- η-Mn3N2 (I4/mmm): r2SCAN energy of formation -0.58 eV per atom [experimental value: formation enthalpy -191.63 kJ/mol (298 K)]
- Ba4Bi4O11 (P-1): r2SCAN energy of formation -1.98 eV per atom